[DFT-r2SCAN] L12 PtFe3 in Pm-3m, Hf incorporated on the Fe sublattice (Hf_Fe), 1 in every 24 substituted: mean distance between the dopant and its 12 nearest neighbours = 2.774 angstrom, change in cell volume per atom = 2.009 %
[DFT-r2SCAN] BaTaSe3 in P63/mmc, Sc substituting for Ba, 1 in 6: mean distance between the dopant and its 12 nearest neighbours = 3.449 angstrom, change in cell volume per atom = 4.358 %
[DFT-r2SCAN] Co3Si in P63/mmc, Re incorporated on the Co sublattice (Re_Co), 1 in every 18 substituted: mean distance between the dopant and its 12 nearest neighbours = 2.496 angstrom, change in cell volume per atom = 2.583 %
[DFT-r2SCAN] KNbO3 in Amm2, Cd substituting for K, 1 in 6 (remark: doubtful: the result may have an error that comes from the set-up or the analysis): mean distance between the dopant and its 12 nearest neighbours = 2.791 angstrom
[DFT-r2SCAN] fcc aluminum, substitutional Ta impurity (Ta_Al), 1.85% Ta doping (remark: doubtful: the k-mesh, or the interpolation on it, may be too coarse): mean distance between the dopant and its 12 nearest neighbours = 2.806 angstrom
[DFT-r2SCAN] Al4CuRuW2 in Pmm2, Zn incorporated on the Al sublattice (Zn_Al) (next to 6 Al, 2 Cu and 4 W), 1 in every 16 substituted (remark: doubtful: the cells may differ in a second way, such as a distortion that only some of them made, so their differences needn't come from the stated change): mean distance between the dopant and its 12 nearest neighbours = 2.738 angstrom, change in cell volume per atom = 0.101 %
[DFT-r2SCAN] Al5Ag in P3m1, Cd incorporated on the Al sublattice (Cd_Al) (site 6 of 10), 1 in every 40 substituted (remark: doubtful: the cell, or its vacuum, may be too small for this result): mean distance between the dopant and its 12 nearest neighbours = 2.885 angstrom
[DFT-r2SCAN] Au6MgGe in P4/mmm, As incorporated on the Ge sublattice (As_Ge), 1 in every 4 substituted: mean distance between the dopant and its 12 nearest neighbours = 2.953 angstrom, change in cell volume per atom = 0.032 %
[DFT-r2SCAN] Ag3Pt in Pm-3m, Ga incorporated on the Ag sublattice (Ga_Ag), 1 in every 24 substituted: mean distance between the dopant and its 12 nearest neighbours = 2.825 angstrom, change in cell volume per atom = -0.425 %
[DFT-r2SCAN] Au5Sn in R32, Li substituting for Au (next to 10 Au and 2 Sn), 1 in 20: mean distance between the dopant and its 12 nearest neighbours = 2.912 angstrom, change in cell volume per atom = -0.794 %
[DFT-PBEsol] cubic BaZrO3 in Pm-3m, Mg substituting for Ba, 1 in 8 (remark: doubtful: the result may have an error that comes from the set-up or the analysis): mean distance between the dopant and its 12 nearest neighbours = 2.842 angstrom
[DFT-r2SCAN] Nb5Te4 in I4/m, Re substituting for Nb (12-fold site), 1 in 25 (remark: doubtful: the cells may differ in a second way, such as a distortion that only some of them made, so their differences needn't come from the stated change): mean distance between the dopant and its 12 nearest neighbours = 2.880 angstrom
[DFT-r2SCAN] Cu3Al in P3m1, Ga substituting for Al (site 1 of 2), 12.5% Ga: mean distance between the dopant and its 12 nearest neighbours = 2.614 angstrom, change in cell volume per atom = -0.034 %
[DFT-r2SCAN] Ag12AlSn3 in P4/mmm, Au substituting for Ag (site 1 of 5), 4.17% Au: mean distance between the dopant and its 12 nearest neighbours = 2.894 angstrom, change in cell volume per atom = -0.019 %
[DFT-r2SCAN] Pd2Pt3Co5 in P4/mmm, Au incorporated on the Co sublattice (Au_Co) (next to 4 Co, 4 Pd and 4 Pt), 10% Au doping: mean distance between the dopant and its 12 nearest neighbours = 2.762 angstrom, change in cell volume per atom = 2.853 %
[DFT-PBEsol] Ga3Mg in Pm-3m, Si incorporated on the Ga sublattice (Si_Ga), 1 in every 24 substituted: mean distance between the dopant and its 12 nearest neighbours = 2.901 angstrom, change in cell volume per atom = -0.092 %